Compound; Space group; Method; Magnetic moment per atom [μ_B/atom]
orthorhombic Nb4B3C2; Cmcm; r2SCAN; 0.00